Calculated properties

RuTc(PO$_4$)$_3$ (space group R$\bar{3}$, #148) / r²SCAN / highest magnetic moment on any atom: 1.64 Bohr magnetons / saturation magnetisation μ_0M_s: 0.00 T / energy of the lowest non-ferromagnetic order relative to the ferromagnetic state: -81.3 meV per magnetic atom
Mn$_3$FeP$_4$ (manganese iron phosphide) (space group R3, #146) / GGA-PBE / highest magnetic moment on any atom: 0.36 Bohr magnetons / saturation magnetisation μ_0M_s: 0.13 T / magnitude of the spin polarisation P at the Fermi energy: 100 % / energy of the lowest non-ferromagnetic order relative to the ferromagnetic state: 3 meV per magnetic atom
Cs$_2$Ni$_2$CrS$_4$ (cesium nickel chromium sulfide) (space group Cmcm, #63) / GGA-PBE / highest magnetic moment on any atom: 2.96 Bohr magnetons / saturation magnetisation μ_0M_s: 0.00 T / energy of the lowest non-ferromagnetic order relative to the ferromagnetic state: -187.6 meV per magnetic atom
MnZrBr6 (space group P-31c) / r2SCAN+U+rVV10 / highest magnetic moment on any atom: 4.55 Bohr magnetons / saturation magnetisation μ_0M_s: 0.00 T / energy of the lowest non-ferromagnetic order relative to the ferromagnetic state: -1 meV per magnetic atom
Ti-Fe-Rh compound TiFeRh$_2$ (space group Fm$\bar{3}$m, #225) / GGA-PBE / highest magnetic moment on any atom: 3.12 Bohr magnetons / saturation magnetisation μ_0M_s: 0.80 T / magnitude of the spin polarisation P at the Fermi energy: 85 % / energy of the lowest non-ferromagnetic order relative to the ferromagnetic state: 62 meV per magnetic atom
MnNbAsO$_2$ (space group Ama2, #40) / r²SCAN / highest magnetic moment on any atom: 3.75 Bohr magnetons / saturation magnetisation μ_0M_s: 0.00 T / energy of the lowest non-ferromagnetic order relative to the ferromagnetic state: -488 meV per magnetic atom
CaVH$_4$ (calcium vanadium hydride) (space group P4/mmm, #123) / r²SCAN / highest magnetic moment on any atom: 1.74 Bohr magnetons / saturation magnetisation μ_0M_s: 0.00 T / magnitude of the spin polarisation P at the Fermi energy: 0.0 % / energy of the lowest non-ferromagnetic order relative to the ferromagnetic state: -43 meV per magnetic atom
FeCrF7 (space group Imma) / r2SCAN+U / highest magnetic moment on any atom: 4.08 Bohr magnetons / saturation magnetisation μ_0M_s: 0.00 T / energy of the lowest non-ferromagnetic order relative to the ferromagnetic state: -31 meV per magnetic atom